{"formula": "B diffusion along the Σ19 (116)[1-10] symmetric tilt grain boundary in bcc Mo", "xc": "PBEsol", "remark": "the same calculation in r2SCAN missed its lab check", "energy of the substitutional B above the most stable state of B there [eV]": 0.50, "energy of the interstitial B above the most stable state of B there [eV]": 0.00}
{"formula": "B diffusion along the coincidence interface of Cu(111) with N-terminated TiN(111)", "case": "matched at 4:3 surface cells, rotated by 30°, TiN strained by -2.4% and -2.4%", "xc": "r2SCAN", "remark": "this method missed its lab check; an idealized interface", "energy of the substitutional B above the most stable state of B there [eV]": 0.04, "energy of the interstitial B above the most stable state of B there [eV]": 0.00}